* GaBSb2 (P-4m2), neutral B interstitial, 32-atom cell, from the pure elements: SevenNet-0+D3(BJ) (machine-learned potential) formation energy E_f 2.05 eV
* δ-dinickel silicide, neutral Ni antisite on the Si site, Ni-rich limit, 24-atom supercell: MS2 (remark: doubtful: it includes the strain energy of another functional's geometry) formation energy E_f 0.22 eV
* In2GaAs3 (#119), neutral As antisite on the Ga site, 30-atom supercell, elemental reference states: PBEsol formation energy E_f 1.72 eV
* ordered Nb0.5Ta0.5MoS4 (#187), neutral S antisite on the Mo site, 36-atom supercell, elemental reference states: LDA (remark: doubtful: it includes the strain energy of another functional's geometry) formation energy E_f 5.19 eV
* aluminium nitride, neutral native Al interstitial, N-rich limit, 48-atom supercell: PBEsol formation energy E_f 12.26 eV
* Sn2GeSi5 (Amm2), neutral Sn vacancy (next to 4 Si), 32-atom cell, from the pure elements: PET-OMat-S (machine-learned potential) (remark: doubtful: the cell, or its vacuum, may be too small for this result) formation energy E_f 2.53 eV
* NbWS3Se (#156), neutral H interstitial defect, 24-atom supercell, elemental reference states: vdW-DF (remark: doubtful: it includes the strain energy of another functional's geometry) formation energy E_f -0.23 eV
* KBe2BO3F2 (R32), neutral F vacancy, 36-atom cell, from the pure elements: PBEsol formation energy E_f 6.70 eV
* CuGaAl (F-43m), neutral Cu-on-Ga antisite, 24-atom cell, from the pure elements: PET-MAD-S 1.6 (machine-learned potential) formation energy E_f 0.78 eV
* rutile-type silicon(IV) oxide, neutral missing Si atom, Si-rich limit, 24-atom supercell: LAK (remark: doubtful: it includes the strain energy of another functional's geometry) formation energy E_f 14.59 eV
* GaAl2As2Sb (#156), neutral Ga antisite on the Al site (next to 1 As and 3 Sb), 24-atom supercell, elemental reference states: r2SCAN formation energy E_f 0.10 eV
* rock salt magnesium monosulfide, neutral missing Mg atom, Mg-rich limit, 32-atom supercell: PBE formation energy E_f 5.27 eV
* ordered Sn0.75Ge0.25O2 (#71), neutral missing O atom (site 1 of 3), 24-atom supercell, elemental reference states: SevenNet-l3i5 (machine-learned potential) formation energy E_f 3.96 eV
* Si3C (#156), neutral missing Si atom (site 8 of 9), C-rich limit, 36-atom supercell: LDA (remark: doubtful: it includes the strain energy of another functional's geometry) formation energy E_f 0.20 eV
* germanium (#141), neutral monovacancy, +0.5% biaxial (001) strain, 32-atom supercell, elemental reference states: MACE-MPA-0 (machine-learned potential) formation energy E_f 1.77 eV; vs observed: Ge (Fd-3m): vacancy formation energy = 2.01 eV (from quenched-in thermal acceptors, quenching and annealing)
* wurtzite carborundum, neutral Li interstitial defect, C-rich limit, 36-atom supercell: PBEsol formation energy E_f 2.87 eV